Crystal, Symmetry, Theory, Result
Sr2CuFeO3S, "P4/nmm, No. 129", r2SCAN, "u_rms,∥c(Sr, 298 K) 0.076 Å; r.m.s. amplitude of thermal vibration of Sr transverse to the c-axis at T = 298 K 0.081 Å; u_rms,∥c(Cu, 298 K) 0.124 Å; r.m.s. amplitude of thermal vibration of Cu transverse to the c-axis at T = 298 K 0.134 Å; u_rms,∥c(Fe, 298 K) 0.073 Å; r.m.s. amplitude of thermal vibration of Fe transverse to the c-axis at T = 298 K 0.064 Å"
CaB6O10, P21/c, r2SCAN, "rms displacement of O along the a axis at 298 K 0.103 Å; √⟨u_b²⟩ of O at 298 K 0.099 Å; u_rms,∥c(O, 298 K) 0.092 Å"
Y2ZnTiO6, "R3, No. 146", r2SCAN, "u_rms,∥c(O, 298 K) 0.088 Å; r.m.s. amplitude of thermal vibration of O transverse to the c-axis at T = 298 K 0.079 Å"
BaSi2P2, P42mc, r2SCAN, "u_rms,∥c(Ba, 298 K) 0.103 Å; r.m.s. amplitude of thermal vibration of Ba transverse to the c-axis at T = 298 K 0.110 Å; u_rms,∥c(Si, 298 K) 0.081 Å; r.m.s. amplitude of thermal vibration of Si transverse to the c-axis at T = 298 K 0.082 Å; u_rms,∥c(P, 298 K) 0.095 Å; r.m.s. amplitude of thermal vibration of P transverse to the c-axis at T = 298 K 0.084 Å"
Na3FeS3, "P21/c, No. 14", r2SCAN, "rms displacement of Na along the a axis at 298 K 0.166 Å; √⟨u_b²⟩ of Na at 298 K 0.148 Å; u_rms,∥c(Na, 298 K) 0.165 Å; rms displacement of Fe along the a axis at 298 K 0.116 Å; √⟨u_b²⟩ of Fe at 298 K 0.116 Å; u_rms,∥c(Fe, 298 K) 0.112 Å"
Sm4O4Se3, "Amm2, No. 38", r2SCAN, "rms displacement of Se along the a axis at 298 K 0.119 Å; √⟨u_b²⟩ of Se at 298 K 0.092 Å; u_rms,∥c(Se, 298 K) 0.089 Å"
ordered CuIn0.5Ga0.5O2, "P-3m1, No. 164", r2SCAN, "u_rms,∥c(Cu, 298 K) 0.064 Å; r.m.s. amplitude of thermal vibration of Cu transverse to the c-axis at T = 298 K 0.128 Å; u_rms,∥c(In, 298 K) 0.090 Å; r.m.s. amplitude of thermal vibration of In transverse to the c-axis at T = 298 K 0.063 Å; u_rms,∥c(Ga, 298 K) 0.077 Å; r.m.s. amplitude of thermal vibration of Ga transverse to the c-axis at T = 298 K 0.070 Å"
Mg3VO4, "P2/c, No. 13", r2SCAN+U, "rms displacement of Mg along the a axis at 298 K 0.063 Å; √⟨u_b²⟩ of Mg at 298 K 0.064 Å; u_rms,∥c(Mg, 298 K) 0.063 Å; rms displacement of V along the a axis at 298 K 0.053 Å; √⟨u_b²⟩ of V at 298 K 0.054 Å; u_rms,∥c(V, 298 K) 0.057 Å"
BaLu2O4, Pnma, r2SCAN, "rms displacement of O along the a axis at 298 K 0.079 Å; √⟨u_b²⟩ of O at 298 K 0.074 Å; u_rms,∥c(O, 298 K) 0.080 Å"
BaMnSe2, "P21/c, No. 14", r2SCAN+rVV10, "rms displacement of Se along the a axis at 298 K 0.125 Å; √⟨u_b²⟩ of Se at 298 K 0.124 Å; u_rms,∥c(Se, 298 K) 0.121 Å"
MgCo3MnO8, "C2, No. 5", r2SCAN+U, "rms displacement of Mg along the a axis at 298 K 0.109 Å; √⟨u_b²⟩ of Mg at 298 K 0.086 Å; u_rms,∥c(Mg, 298 K) 0.086 Å; rms displacement of Co along the a axis at 298 K 0.051 Å; √⟨u_b²⟩ of Co at 298 K 0.050 Å; u_rms,∥c(Co, 298 K) 0.063 Å"
Ba3Ga2Ge4O14, "P321, No. 150", r2SCAN, "u_rms,∥c(O, 298 K) 0.087 Å; r.m.s. amplitude of thermal vibration of O transverse to the c-axis at T = 298 K 0.093 Å"
orthorhombic ZrRuP, -, r2SCAN, "rms displacement of Zr along the a axis at 298 K 0.060 Å; √⟨u_b²⟩ of Zr at 298 K 0.071 Å; u_rms,∥c(Zr, 298 K) 0.058 Å; rms displacement of Ru along the a axis at 298 K 0.063 Å; √⟨u_b²⟩ of Ru at 298 K 0.057 Å; u_rms,∥c(Ru, 298 K) 0.063 Å"
MgSi2B12, "Pnma, No. 62", r2SCAN, "rms displacement of Mg along the a axis at 298 K 0.074 Å; √⟨u_b²⟩ of Mg at 298 K 0.125 Å; u_rms,∥c(Mg, 298 K) 0.061 Å; rms displacement of Si along the a axis at 298 K 0.053 Å; √⟨u_b²⟩ of Si at 298 K 0.054 Å; u_rms,∥c(Si, 298 K) 0.054 Å"
CsVI3, "P63/mmc, No. 194", r2SCAN+U+rVV10, "u_rms,∥c(Cs, 298 K) 0.213 Å; r.m.s. amplitude of thermal vibration of Cs transverse to the c-axis at T = 298 K 0.186 Å; u_rms,∥c(V, 298 K) 0.152 Å; r.m.s. amplitude of thermal vibration of V transverse to the c-axis at T = 298 K 0.128 Å; u_rms,∥c(I, 298 K) 0.166 Å; r.m.s. amplitude of thermal vibration of I transverse to the c-axis at T = 298 K 0.150 Å"
CuScS2, C2/m, r2SCAN, "rms displacement of S along the a axis at 298 K 0.080 Å; √⟨u_b²⟩ of S at 298 K 0.082 Å; u_rms,∥c(S, 298 K) 0.084 Å"
EuB4O7, "Pmn21, No. 31", r2SCAN, "rms displacement of Eu along the a axis at 298 K 0.075 Å; √⟨u_b²⟩ of Eu at 298 K 0.078 Å; u_rms,∥c(Eu, 298 K) 0.072 Å; rms displacement of B along the a axis at 298 K 0.058 Å; √⟨u_b²⟩ of B at 298 K 0.058 Å; u_rms,∥c(B, 298 K) 0.058 Å"
MoAl5, "P6322, No. 182", r2SCAN, "u_rms,∥c(Mo, 298 K) 0.053 Å; r.m.s. amplitude of thermal vibration of Mo transverse to the c-axis at T = 298 K 0.054 Å; u_rms,∥c(Al, 298 K) 0.071 Å; r.m.s. amplitude of thermal vibration of Al transverse to the c-axis at T = 298 K 0.076 Å"
CdI2-type VI2, P-3m1, r2SCAN+U+rVV10, "u_rms,∥c(V, 298 K) 0.125 Å; r.m.s. amplitude of thermal vibration of V transverse to the c-axis at T = 298 K 0.105 Å; u_rms,∥c(I, 298 K) 0.122 Å; r.m.s. amplitude of thermal vibration of I transverse to the c-axis at T = 298 K 0.113 Å"
SrScSi4N7, "P63mc, No. 186", r2SCAN, "u_rms,∥c(N, 298 K) 0.066 Å; r.m.s. amplitude of thermal vibration of N transverse to the c-axis at T = 298 K 0.070 Å"
SrLu2O4, "Pnma, No. 62", r2SCAN, "rms displacement of O along the a axis at 298 K 0.080 Å; √⟨u_b²⟩ of O at 298 K 0.071 Å; u_rms,∥c(O, 298 K) 0.077 Å"
ordered Zr0.5Ti0.5S2, "C2/m, No. 12", r2SCAN+rVV10, "rms displacement of S along the a axis at 298 K 0.092 Å; √⟨u_b²⟩ of S at 298 K 0.084 Å; u_rms,∥c(S, 298 K) 0.092 Å"
weberite-type Ba2U2O7, -, r2SCAN+U, "rms displacement of O along the a axis at 298 K 0.096 Å; √⟨u_b²⟩ of O at 298 K 0.108 Å; u_rms,∥c(O, 298 K) 0.106 Å"
Sr3AgSbO6, R-3c, r2SCAN, "u_rms,∥c(O, 298 K) 0.088 Å; r.m.s. amplitude of thermal vibration of O transverse to the c-axis at T = 298 K 0.092 Å"